Simulation summary

H interstitial in amorphous InGaZnO4, charge -1, with H bonded to In at 1.73 Å, and 2.42 Å from the nearest O / r2SCAN (remark: a learned potential made the glass; this method's wavenumbers just missed their lab check) / highest harmonic vibrational frequency of H 1773 cm^-1 / net charge on H by Bader partitioning -0.38 e